the gas-phase ion-pair formation e⁻ + PdO → Pd⁺ + O⁻ + e⁻ was studied in ωB97M-V//ωB97X-D3(BJ) (remark: not checked against measurements; includes a large, rough spin-orbit shift), where its 0 K thermochemical limit for the reaction equals 8.96 eV.
the gas-phase dissociative electron attachment e⁻ + ZnEt(NHMe) → ZnEt⁻ + NHMe was studied in B2GP-PLYP-D3(BJ)//ωB97X-D3(BJ) (remark: not checked against measurements), where its 0 K thermochemical limit for the reaction equals 2.45 eV.
electron-impact production of I⁺ from gaseous WI with neutral W and 2 free electrons in the final state was studied in CCSD(T)//ωB97X-D3(BJ) (remark: not checked against measurements; includes a large, rough spin-orbit shift; a ground state's spin is unsure), where its 0 K thermochemical limit for the reaction equals 13.08 eV.
Within ωB97M-V//ωB97X-D3(BJ), the reaction GeF(OH)2(g) + e⁻ → GeF(OH)⁺(g) + OH(g) + 2e⁻ (remark: not checked against measurements) is found to have a 0 K thermochemical limit for the reaction of 12.47 eV.
Within B2GP-PLYP-D3(BJ)//ωB97X-D3(BJ), the gas-phase dissociative ionization e⁻ + Co(OMe)2 → Co(OMe) + OCH3⁺ (rearranged) + 2 e⁻ (remark: not checked against measurements; a ground state's spin is unsure) is found to have a 0 K thermochemical limit for the reaction of 11.24 eV.
the gas-phase dissociative electron attachment e⁻ + c-C5H10 → C5H9 (SMILES [CH]1CCCC1) + H⁻ (parent molecule: cyclopentane) was studied in CCSD(T)//ωB97X-D3(BJ) (remark: not checked against measurements), where its 0 K thermochemical limit for the reaction equals 3.36 eV.
Within ωB97M-V//ωB97X-D3(BJ), the gas-phase dissociative electron attachment e⁻ + Se(NMe2)(OH) → Se(OH)⁻ + NMe2 (remark: not checked against measurements) is found to have a 0 K thermochemical limit for the reaction of 0.50 eV.
the gas-phase ion-pair dissociation e⁻ + BHBr2 → BBr2⁺ + H⁻ + e⁻ was studied in B2GP-PLYP-D3(BJ)//ωB97X-D3(BJ) (remark: not checked against measurements), where its 0 K thermochemical limit for the reaction equals 10.88 eV.
Within B2GP-PLYP-D3(BJ)//ωB97X-D3(BJ), the gas-phase dissociative ionization e⁻ + Ru(EtCp)Me(CO) → RuMe(CO)⁺ + EtCp + 2 e⁻ (remark: not checked against measurements) is found to have a 0 K thermochemical limit for the reaction of 11.75 eV.
the gas-phase electron-impact dissociative ionization e + CHF2CHF2 → CHF2CF2⁺ + H + 2e (parent molecule: 1,1,2,2-tetrafluoroethane) was studied in CCSD(T)//ωB97X-D3(BJ), where its 0 K thermochemical limit for the reaction equals 13.32 eV.
Within B2GP-PLYP-D3(BJ)//ωB97X-D3(BJ), the gas-phase dissociative electron attachment e⁻ + PMe2(NCO) → PMe(NCO) + CH3⁻ (remark: not checked against measurements) is found to have a 0 K thermochemical limit for the reaction of 3.00 eV.
Within ωB97M-V//ωB97X-D3(BJ), the gas-phase reaction e + NbBr2 → NbBr + Br⁺ + 2e (remark: not checked against measurements) is found to have a 0 K thermochemical limit for the reaction of 15.94 eV.